First-principles data

WC gives a Ga$_{Co}$ center in natrochalcite-type NaH$_{3}$Co$_{2}$Mo$_{2}$O$_{10}$ (1-in-4 replacement) a net spin magnetization integrated over the cell of 8 Bohr magnetons and a largest atomic spin magnetic moment of 2.435 Bohr magnetons.
rev-vdW-DF2 gives Ni$_{12}$AgSn$_{3}$ (P4/mmm, No. 123) a density of states within about 0.4 eV of the Fermi energy of 1.083 states/eV per atom, a spin polarisation in the vicinity of the Fermi level of -19.37 % and a largest atomic spin magnetic moment of 0.408 Bohr magnetons.